Calculated properties

With DD-PBE0, we obtain for an O vacancy holding one H in amorphous In-Ga oxide (In:Ga = 2:1) (remark: a learned potential made the glass; not checked against measurements; leaves out levels buried in the valence band; some of its traps are shallow in r2SCAN, and may ionise in a larger cell) a site-to-site spread (SD) of the occupied defect Kohn-Sham eigenvalue, charge state -1 of 0.39 eV.
Calculations on V_O defect in amorphous InGaZnO4 generated with a cooling rate of 270 K/ps with DD-PBE0 (remark: a learned potential made the glass; may be too deep; leaves out levels buried in the valence band; some of its traps are shallow in r2SCAN, and may ionise in a larger cell) yield a site-to-site spread (SD) of the occupied defect Kohn-Sham eigenvalue, charge state 0 of 0.43 eV.